ScGaAlN3 (space group P3m1), (11-20) surface, 6.4 Å film | DFT (PBE) | electron affinity (EA): 2.68 eV
orthorhombic zinc silicon nitride (space group Pna21), (100) surface plane, 5.2 Å thick film | DFT (r2SCAN) | electron affinity (EA): 3.00 eV